compound, space group, case, functional, remark, result, experimental value
Al4Ga2P3As3, "Pmm2, #25", "Ga_Al^{0} defect (site 1 of 4), 24-atom cell, chemical potentials of the pure elements", hybrid DFT (HSE06), doubtful: it includes the strain energy of another functional's geometry, defect formation energy 0.37 eV, -
Cu2GeSe3, "Cm, #8", -, DFT (r2SCAN), -, cell parameter a 6.824 Å; unit cell dimension b 11.72 Å; unit-cell edge length c 3.987 Å; D_calc 5.599 g cm⁻³; avg. NN distance r_NN 2.386 Å; average distance from Ge to its 4 nearest neighbors 2.440 Å, Cu2GeSe3 (tetragonal): density 5.57 g/cm³ (300 K)
In2TiZr3Hf2, "Fmmm, #69", -, BEEF-vdW, -, ΔH_f -0.14 eV atom⁻¹, -
RbH3O2, "Cmc21, #36", -, hybrid DFT (HSE06), -, calculated largest gap near E_F 5.939 eV; calculated energy gap between occupied and unoccupied states 5.939 eV, -
NiRu2W, "P4/mmm, #123", -, DFT (PBEsol), -, N(E) within ~0.4 eV of E_F 0.708 states/eV per atom, -
Mo3Nb2Ta, "Pmma, #51", -, r2SCAN+SOC, -, N(E) within ~0.4 eV of E_F 0.721 states/eV per atom, -
BaAgInP2, C2/m, "(110) surface, 8.1 Å film", BLYP, -, E_vac − E_CBM 2.21 eV, -
Hf2Ag3CuP4, "Cm, #8", -, DFT (r2SCAN), -, average volume per atom 17.9 Å³ per atom, -
MgAgZn2Se4, I-42m, "neutral Ag-on-Mg antisite, 32-atom cell, from the pure elements", DFT (r2SCAN), -, defect formation energy 2.80 eV, -
AlCuV(100) surface, "P4/nmm, #129", 7.6 Å slab, DFT (r2SCAN), -, surface energy γ 2.19 J m⁻², -
Ga3Pd4Ge, "R3, #146", "V_Pd^{0} defect (next to 5 Ga, 2 Ge and 6 Pd), 32-atom cell, chemical potentials of the pure elements", DFT (r2SCAN), -, defect formation energy 1.47 eV, -
GdCsTe4(100) surface, "P4/nbm, #125", 13.5 Å slab, HISS, -, calculated band gap 1.60 eV, -
Pd3AgZn, C2/m, "(001) surface, 14.1 Å film", r2SCAN+SOC, doubtful: it includes the strain energy of another functional's geometry, surface energy γ 1.45 J m⁻², -
AgBS2, "I-42d, #122", -, DFT (PBEsol), -, compression modulus 105 GPa, -
SnAu2Cs2S4, "C2/c, #15", "Ga_Sn defect, site fraction 1/4", DFT (PBEsol), doubtful: this method may have relaxed the cell to another structure than the given one, maximum spin magnetic moment on a single atom 0.100 Bohr magnetons, -
Ni2PtSi4(11-20) surface, "R-3m, #166", 9.2 Å slab, DFT-LDA, -, work function 4.99 eV, -